With PBEsol, we obtain for cadmium gallium sulfide (CdGa2S4) (Cccm, no. 66) a density of 4.384 g/cm³, a mean distance to the nearest neighbour of 2.376 Å, a lattice constant a of 6.019 Å, a lattice constant b of 9.845 Å, a lattice constant c of 9.719 Å and a mean distance from the Cd site to its 8 nearest neighbours of 2.913 Å. When CdGa2S4 (defect chalcopyrite, I-4) is measured, the density is 4.03 g/cm³.

Calculations on K3CuCr2O8 (P-3m1, no. 164) with PBE yield a density of 3.201 g/cm³, a mean distance to the nearest neighbour of 1.938 Å, a lattice constant a of 5.739 Å, a lattice constant c of 7.507 Å and a mean distance from the Cu site to its 6 nearest neighbours of 2.189 Å.

With rev-vdW-DF2, we obtain for YbGeBiCl (R3m, no. 160) a density of 7.083 g/cm³, a mean distance to the nearest neighbour of 2.786 Å, a lattice constant a of 4.238 Å, a lattice constant c of 22.16 Å and a mean distance from the Bi site to its 6 nearest neighbours of 3.031 Å.

With PBEsol, we obtain for Ge3Pb5O8 (Imm2, no. 44) a density of 8.079 g/cm³, a mean distance to the nearest neighbour of 2.135 Å, a lattice constant a of 5.346 Å, a lattice constant b of 5.436 Å, a lattice constant c of 19.55 Å and a mean distance from the Ge site to its 4 nearest neighbours of 2.051 Å.

Calculations on CuAu-ordered In0.5Ga0.5P (P-4m2, no. 115) with PBEsol yield a density of 4.514 g/cm³, a mean distance to the nearest neighbour of 2.418 Å, a lattice constant a of 3.992 Å, a lattice constant c of 5.691 Å and a mean distance from the P site to its 4 nearest neighbours of 2.453 Å.

With rVV10, we obtain for 2H-tungsten(IV) selenide (P63/mmc, no. 194) a density of 8.791 g/cm³, a mean distance to the nearest neighbour of 2.580 Å, a lattice constant a of 3.360 Å, a lattice constant c of 13.21 Å and a mean distance from the Se site to its 3 nearest neighbours of 2.580 Å. Measurements on it find a density of 9.35 g/cm³ (2H) and a = 3.28 Å.

Calculations on CuRuIrNi (F-43m, no. 216) with PBEsol yield a density of 13.66 g/cm³, a mean distance to the nearest neighbour of 2.541 Å, a lattice constant a of 5.868 Å and a mean distance from the Ir site to its 8 nearest neighbours of 2.541 Å.

Calculations on HfVMo2N4 (Pmm2, no. 25) with r2SCAN yield a density of 9.921 g/cm³, a mean distance to the nearest neighbour of 2.123 Å, a lattice constant a of 2.918 Å, a lattice constant b of 5.475 Å, a lattice constant c of 5.002 Å and a mean distance from the V site to its 6 nearest neighbours of 2.101 Å.

With PBEsol, we obtain for Sc2WN2O2 (P-6m2) a density of 6.592 g/cm³, a mean distance to the nearest neighbour of 2.087 Å, a lattice constant a of 3.247 Å, a lattice constant c of 9.210 Å and a mean distance from the W site to its 3 nearest neighbours of 1.875 Å.

With r2SCAN, we obtain for Rb2PbCuBr6 (Fm-3m) a density of 4.655 g/cm³, a mean distance to the nearest neighbour of 2.873 Å, a lattice constant a of 10.95 Å and a mean distance from the Rb site to its 12 nearest neighbours of 3.876 Å.

Calculations on CsSnClI2 (Pmmm, no. 47) with PBE yield a density of 4.082 g/cm³, a mean distance to the nearest neighbour of 3.235 Å, a lattice constant a of 4.664 Å, a lattice constant b of 5.540 Å, a lattice constant c of 8.516 Å and a mean distance from the Sn site to its 2 nearest neighbours of 2.770 Å.

With PBE, we obtain for PdSi (P213) a density of 7.679 g/cm³, a mean distance to the nearest neighbour of 2.580 Å, a lattice constant a of 4.882 Å and a mean distance from the Pd site to its 13 nearest neighbours of 2.804 Å. In the lab, PdSi (MnP type, Pnma) shows a density of 7.693 g/cm³ (X-ray density).

With PBE, we obtain for V6Cu2CO (P4/mmm, no. 123) a density of 6.304 g/cm³, a mean distance to the nearest neighbour of 2.125 Å, a lattice constant a of 3.932 Å, a lattice constant c of 7.847 Å and a mean distance from the V site to its 2 nearest neighbours of 1.965 Å.

Calculations on InAuO (Cmme, no. 67) (at 9 GPa) with PBEsol yield a density of 10.75 g/cm³, a mean distance to the nearest neighbour of 2.086 Å and a mean distance from the Au site to its 2 nearest neighbours of 2.010 Å.

Calculations on Cs3AuS (P63/mmc, no. 194) with r2SCAN yield a density of 4.061 g/cm³, a mean distance to the nearest neighbour of 3.437 Å, a lattice constant a of 8.324 Å, a lattice constant c of 8.555 Å and a mean distance from the Au site to its 6 nearest neighbours of 4.162 Å.

Calculations on AlAsO4 (I-4) with PBE yield a density of 2.693 g/cm³, a mean distance to the nearest neighbour of 1.715 Å, a lattice constant a of 5.177 Å, a lattice constant c of 7.634 Å and a mean distance from the As site to its 4 nearest neighbours of 1.706 Å. As measured, AlAsO4 (P3121) has a density of 3.25 g/cm³.

Calculations on fcc nickel with PBE yield a density of 8.957 g/cm³, a mean distance to the nearest neighbour of 2.487 Å, a lattice constant a of 3.518 Å and a mean distance from the Ni site to its 10 nearest neighbours of 2.487 Å. Experiment gives Ni (Fm-3m) a density of 8.9 g/cm³ (fibre) and a = 3.52 Å (fcc, 298 K).

Calculations on rocksalt scandium(III) nitride (Fm-3m, no. 225) (+1.6% biaxial strain in the (001) plane) with PBEsol yield a density of 4.274 g/cm³, a mean distance to the nearest neighbour of 2.219 Å, a shortest distance from Sc to its first shell of neighbours of 2.219 Å, a longest distance from Sc to its first shell of neighbours of 2.272 Å and a strain normal to the (001) plane of -0.771 %. Experimentally, unstrained ScN (B1, Fm-3m) has a density of 4.21 g/cm³.

With r2SCAN, we obtain for HfSi3O8 (C222, no. 21) a density of 5.498 g/cm³, a mean distance to the nearest neighbour of 1.798 Å, a lattice constant a of 5.101 Å, a lattice constant b of 9.012 Å, a lattice constant c of 5.134 Å and a mean distance from the Si site to its 6 nearest neighbours of 1.810 Å.

Calculations on NbMn2Al (Fm-3m, no. 225) (spins alternating (110) planes) with PBE yield a density of 7.069 g/cm³ and a mean distance to the nearest neighbour of 2.598 Å.

Calculations on Ir2Pt3PdSi3 (Amm2, no. 38) with PBEsol yield a density of 15.10 g/cm³, a mean distance to the nearest neighbour of 2.373 Å, a lattice constant a of 3.711 Å, a lattice constant b of 11.43 Å, a lattice constant c of 6.017 Å and a mean distance from the Ir site to its 11 nearest neighbours of 2.764 Å.

With PBE, we obtain for Ag2TaNbO6 (C2/c) a density of 6.643 g/cm³, a mean distance to the nearest neighbour of 2.048 Å, a lattice constant a of 5.331 Å, a lattice constant b of 9.516 Å, a lattice constant c of 11.80 Å and a β of the conventional cell of 102.1 °.

Calculations on tungstia (WO3) (Pm-3m, no. 221) (+2% biaxial strain in the (110) plane) with PBEsol yield a density of 6.804 g/cm³, a mean distance to the nearest neighbour of 1.917 Å, a shortest distance from W to its first shell of neighbours of 1.909 Å, a longest distance from W to its first shell of neighbours of 1.942 Å and a strain normal to the (110) plane of -1.533 %. When unstrained WO3 (P21/c) is measured, the density is 7.16 g/cm³ (specific gravity).

Calculations on ZnSiH6 (Imma) with PBE yield a density of 1.737 g/cm³, a mean distance to the nearest neighbour of 1.621 Å, a lattice constant a of 6.357 Å, a lattice constant b of 6.415 Å, a lattice constant c of 9.330 Å and a mean distance from the Si site to its 6 nearest neighbours of 1.613 Å.